Simulation summary

crystal	system	functional	remark	result
bare Ru(0001) surface	surface Ru atom (bonded to 9 Ru, and to Cl of the adsorbate; level with the adsorbate-free surface's top heavy atom; one of 4 alike) beside reacted SiMe2Cl2 (split into C2H6ClSi (on Ru) and Cl (on Ru)), surface coverage 0.99 nm⁻²	RPBE ΔSCF on r2SCAN+rVV10 geometries	its lab check passed, but had no case like this; other products may be lower	Ru 3d5/2 XPS peak position on a Fermi-referenced binding-energy scale calibrated with one measured line 279.73 eV; Ru 3d5/2 BE shift from the substrate signal -0.27 eV
bare RuAl(110)	surface Ru atom (bonded to 6 Al and 4 Ru, and to Si of the adsorbate; 0.1 Å above the adsorbate-free surface's top heavy atom; one of 2 alike) beside intact adsorbed SiH2, coverage 1.00 per nm²	RPBE ΔSCF on r2SCAN+rVV10 geometries	its lab check passed, but had no case like this; its calibration, in a metal, may not carry over; at best metastable, as a reacted form is lower	Ru 3d5/2 XPS peak position on a Fermi-referenced binding-energy scale calibrated with one measured line 278.82 eV